Compound, Case, Functional, Remark, Result
N on O's site near the interface of Al2O3 on GaN(0001), "1.1 Å into the amorphous Al2O3 from interface 2, the N face, (000-1), of GaN against Al2O3, at a site bonded to 3 Al", HSE, one site in one model, "total spin moment in charge state 0 1 μ_B; d(N–Al), shortest bond of the N atom, q = 0 1.848 angstrom; IAO partial charge on N (charge state 0) -0.75 e; largest atomic Hirshfeld spin population, on N, charge state 0 0.72 μ_B"
"Zn_i near the amorphous SiO₂/amorphous InGaZnO₄ interface, model 2", "0.7 Å inside a-SiO₂ from interface 1, O coordination number 4 (q = +2) and 4 (q = 0)", HSE, one site in one model, "total spin moment in charge state 0 0.00 μ_B; d(Zn–O), shortest bond of the Zn atom, q = 0 1.951 angstrom; IAO partial charge on Zn (charge state 0) 1.53 e"
interstitial hydrogen near the interface between amorphous La₂O₃ and the underlying amorphous HfO₂, "on the a-La₂O₃ side, 6.3 Å from interface 2, bonds: 1 O at charge +1, 4 La at charge -1", HSE, one site in one model; its depth differs with its charge, "total spin moment in charge state -1 0.00 μ_B; d(H–La), shortest bond of the H atom, q = -1 2.358 angstrom; IAO partial charge on H (charge state -1) -0.25 e"
"O vacancy close to the SiO₂/Si₀.₂₅Ge₀.₇₅(001) interface, with unstrained Si₀.₂₅Ge₀.₇₅", "within a-SiO₂, 5.6 Å beyond interface 2, first shell of 2 Si", HSE, one site in one model, total spin moment in charge state 0 0.00 μ_B; smallest Si-Si interatomic distance across the vacant site (charge state 0) 2.45 angstrom
O vacancy with added N near the amorphous HfO₂/amorphous SiO₂ interface, "z = 5.5 Å into amorphous HfO₂, with z = 0 at interface 1", HSE, one site in one model, "total spin moment in charge state 0 1 μ_B; d(N–Hf), shortest bond of the N atom, q = 0 2.104 angstrom; IAO partial charge on N (charge state 0) -0.63 e; largest atomic Hirshfeld spin population, on N, charge state 0 0.74 μ_B"
an O vacancy with added H near the interface of amorphous La2O3 on amorphous SiO2, 0.5 Å into the amorphous La2O3 from interface 1, HSE, one site in one model; the passivant doesn't stay bonded at the defect, "total spin moment in charge state +3 0.00 μ_B; d(H–O), shortest bond of the H atom, q = +3 0.964 angstrom; IAO partial charge on H (charge state +3) 0.37 e"
As vacancy with added H near the Al₂O₃/In-terminated InAs(001) interface, "2.0 Å beneath interface 1 in InAs, upper cation-terminated (001) InAs–Al₂O₃ interface", HSE, one site in one model; its depth differs with its charge, "total spin moment in charge state -1 1 μ_B; d(H–In), shortest bond of the H atom, q = -1 1.737 angstrom; IAO partial charge on H (charge state -1) -0.16 e; largest atomic Hirshfeld spin population, on In, charge state -1 0.22 μ_B"
interstitial H near the GeO₂/Ge(111) interface, "Δz = 6.2 Å into Ge from interface 1, 2 Ge bonded in the +1 state, 1 Ge in the -1 state", HSE, one site in one model, "total spin moment in charge state +1 0.00 μ_B; d(H–Ge), shortest bond of the H atom, q = +1 1.670 angstrom; IAO partial charge on H (charge state +1) -0.10 e"
Si_Al defect near the interface between amorphous Al₂O₃ and the amorphous SiO₂ beneath it, "within a-Al₂O₃, 4.9 Å beyond interface 2, first shell of 5 O", HSE, one site in one model, "total spin moment in charge state 0 1 μ_B; d(Si–O), shortest bond of the Si atom, q = 0 1.621 angstrom; IAO partial charge on Si (charge state 0) 1.37 e; largest atomic Hirshfeld spin population, on Si, charge state 0 0.53 μ_B"
O on C's site with added H near the interface of nitrided SiO2 on the polar faces of 4H-SiC, "0.9 Å into 4H-SiC from interface 1, Si face (0001) of 4H-SiC against nitrided SiO₂", HSE, one site in one model, total spin moment in charge state -1 0.00 μ_B
In on P's site near the interface of pseudomorphic In0.5Ga0.5As on InP(001), "8.1 Å into the InP from interface 1, at a site bonded to 4 In", HSE, one site in one model, "total spin moment in charge state -2 0.00 μ_B; minimum bond length at the In atom (In–In bond), charge state -2 2.641 angstrom; IAO partial charge on In (charge state -2) -0.45 e"
substitutional carbon on the oxygen site with additional hydrogen in the vicinity of the amorphous Al₂O₃/bixbyite In₂O₃(001) interface, "z = 0.4 Å into amorphous Al₂O₃, with z = 0 at interface 1", HSE, one site in one model; the defect moves or rebonds away from this site, "total spin moment in charge state +4 1 μ_B; largest atomic Hirshfeld spin population, on C, charge state +4 0.55 μ_B"
N_O point defect near the interface of SiO₂ on Si₃N₄, "within a-SiO₂, 0.3 Å beyond interface 2, first shell of 2 Si", HSE, one site in one model, "total spin moment in charge state 0 1 μ_B; d(N–Si), shortest bond of the N atom, q = 0 1.686 angstrom; IAO partial charge on N (charge state 0) -0.79 e; largest atomic Hirshfeld spin population, on N, charge state 0 0.70 μ_B"
one B atom on free-standing monolayer 1H-MoS₂ with a double S vacancy spanning both faces at minimum separation, atom at the site where it lands, RPBE-D3(0) on r2SCAN+rVV10 geometries, -, M_tot (spin) 1 μ_B
Ga vacancy near the SiO₂/GaN(11̄00) interface, "depth 3.4 Å in GaN from interface 2, 4 N nearest neighbours", HSE, one site in one model; the defect moves or rebonds away from this site, total spin moment in charge state +3 0.00 μ_B; smallest N-N interatomic distance across the vacant site (charge state +3) 1.12 angstrom
In adsorbed on free-standing monolayer 1T-ZrSe₂, -, HSE, "a carrier spreads over the cell; such sites, shapes and spins missed their lab check", "total spin moment, charge state 0 1 μ_B; minimum In–Se distance for defect charge 0 3.00 angstrom; height of indium above the surface atomic plane of the 2D layer (charge state 0) 2.07 angstrom; Bader charge of In for the defect in charge state 0 0.72 e"